DFT results

We ran HSE06@PBE on Mg4H2O5 in P-3m1 (+0.5% uniaxial strain along [1-100]) and found that its computed band gap is 6.12 eV. When AlGaIn2P4 in #82 (-2% isotropic strain within the (100) plane) is calculated with PBE0@PBE, the computed band gap is 2.75 eV. When unstrained Al0.25Ga0.25In0.5P (alloy, F-43m) is measured, the band gap is 2.25 eV (disordered alloy, at direct-indirect crossover composition). When ordered Cd0.5Zn0.5Te in #115 (under uniaxial strain of -1.5% in the [100] direction) is calculated with HSE06@PBE, the computed band gap is 1.64 eV. We ran GGA-PBEsol on SnZrSe4 in #10 and found that its computed band gap is 0.00 eV. We ran HSE on RbCsGe2Cl6 in #6 (under uniaxial strain of -0.8% in the [100] direction) and found that its computed band gap is 4.65 eV. We ran GGA-PBE on TiWN2 in P-6m2 (at 7.5 GPa) and found that its computed band gap is 0.00 eV. We ran GGA-PBE on Hf2Ti3N5 in C2/m (+1.5% uniaxial strain along [001]) and found that its computed band gap is 0.00 eV. When Al4CuCo in #123 is calculated with PW91, the computed band gap is 0.00 eV. When CsCdAs3O6 in R3 is calculated with GGA-PBEsol, the computed band gap is 2.49 eV. We ran HSE on ordered InP0.375As0.625 in #6 (ordered Pm structure with 50% unlike-atom pairs) and found that its computed band gap is 0.75 eV. When Nb4Cr4CN3 in Amm2 (+2.25% shear strain between [100] and [010]) is calculated with GGA-PBEsol, the computed band gap is 0.00 eV. When a two-dimensional crystal of Ge2NCl (in-plane strain: -1%, biaxial) is calculated with GGA-PBE, the computed band gap is 0.60 eV. When GaBPAs in #156 (-0.8% isotropic strain within the (0001) plane) is calculated with LDA, the computed band gap is 0.00 eV. When Al4ZnCdO8 in #216 (external pressure of 20 GPa) is calculated with HSE06@PBE, the computed band gap is 5.54 eV. We ran GGA-PBEsol on Co3FeNb2 in #194 and found that its computed band gap is 0.00 eV. We ran GGA-PBE on TiSi2O6 in #21 (ordered C222 structure with 67% unlike-atom pairs) and found that its computed band gap is 4.36 eV.